Computed values

| Crystal | Symmetry | Case | Theory | Work function [eV] |
|---|---|---|---|---|
| Hf4RuZn3 | P4/mmm | (110) facet, thickness t = 6.9 Å | DFT-HSE06 | 4.4 |
| Hf4AuGeN2 | P-6m2 | (11-20) facet, thickness t = 8.0 Å | DFT-PBEsol | 3.6 |